Simulation summary

formula  system  functional  remark  electric quadrupole coupling constant C_Q of the O-17 nucleus [MHz]
amorphous In-Ga oxide (In:Ga = 1:5)  O atom (bonded to 1 In and 3 Ga at 1.86 to 2.40 Å), defect-free, quenched sample 7  r2SCAN with semicore states  such values missed their lab check; a learned potential made the glass; the sign means little, as η is near 1  2.55